GaAl4P4As (space group #160), under 2 GPa
functional: HSE06+D3(BJ)
calculated band gap: 2.03 eV